At the harmonic transition-state theory on rev-vdW-DF2 level, the reaction Ru(C6H6)* + O* → Ru(cyclo[CCHCHCHCHCH])* + OH* on Ru(10-15) (remark: this method missed its lab check on barriers; an adsorbate's ring lies on the surface, and has nearly left its metal) shows a log10 of the backward rate constant in s⁻¹ (300 °C, per site at unit coverages) of 1.0.
According to harmonic transition-state theory on r²SCAN+rVV10//rev-vdW-DF2, *NH3 + *F → *NH2 + *HF on Ir(100) (remark: the same calculation in rev-vdW-DF2 missed its lab check on barriers) has a log10 of the backward rate constant in s⁻¹ (300 °C, per site at unit coverages) of 5.1.
According to harmonic transition-state theory on RPBE//rev-vdW-DF2, the reaction Ni(CH3N(CH3)CH2C(CH3)O)(dmap)* → Ni(dmap)* + CH3N(CH3)CH2C(CH3)O* on Al-terminated Ni2Al3(10-11) (dmap: 1-dimethylamino-2-propoxide) has a log10 of the backward rate constant in s⁻¹ (300 °C, per site at unit coverages) of -6.6.
According to harmonic transition-state theory on RPBE//rev-vdW-DF2, SiHCl3* → SiHCl2* + Cl* on Si-terminated RhSi(011) (MnP type, b < a < c) with 20.2 Rh nm⁻² preadsorbed (in-plane cell area 1.58 nm²) (remark: the saddle is mainly another motion than the bond's breaking) has a log10 of the backward rate constant in s⁻¹ (300 °C, per site at unit coverages) of -11.1 and a log10 of the reaction probability per collision from the gas (300 °C) of -9.5.